{"formula": "SnPb₄STe₄", "sg": "R3̄m", "case": "+2% (101̄0) biaxial strain", "xc": "optB88-vdW", "energy relative to the unstrained cell [meV/atom]": 5.544, "mean in-plane stress, positive in tension [GPa]": 1.337}
{"formula": "BiHgLaO", "sg": "P4/nmm", "xc": "PBEsol", "formation energy [eV/atom]": -1.58}
{"formula": "Ga₂Fe₂S₅", "sg": "P3̄m1", "xc": "v2-sregTM", "remark": "not the ground state", "largest spin moment on one atom [μB]": 3.442}
{"formula": "In5Al", "sg": "C2/m", "xc": "HSE12s", "remark": "doubtful: it relaxed to a cell whose proportions differ from the given one's by over 8%", "calculated band gap [eV]": 0.00}
{"formula": "chalcopyrite ZnSiP2", "sg": "I-42d", "xc": "PBEsol0", "calculated smallest direct gap [eV]": 2.561, "expt.": "smallest direct gap 3.03 eV (80 K, thermoreflection)"}
{"formula": "MgIn2S4", "sg": "I-4", "xc": "PBEsol", "hole mass (harmonic mean over directions) [m_e]": 0.504, "shear modulus (Hill average) [GPa]": 15.53, "Young's modulus (Hill average) [GPa]": 39.67, "elastic constant C11 [GPa]": 38.35, "elastic constant C12 [GPa]": 23.89, "elastic constant C13 [GPa]": 24.68}
{"formula": "CsKLi2ZrSe4", "sg": "P2", "xc": "PBEsol", "remark": "without LO-TO splitting", "highest zone-center phonon frequency [cm-1]": 410}
{"formula": "Ca4Ga6O13", "sg": "I-43m", "xc": "MACE-MPA-0 (machine-learned potential)", "remark": "without LO-TO splitting", "highest zone-center phonon frequency [cm-1]": 685}